Calculated properties

At the r2SCAN+D3(BJ) level, La4C4S3O (Cm) shows a direction-averaged hole mass m_h (harmonic mean) of 2.510 m0.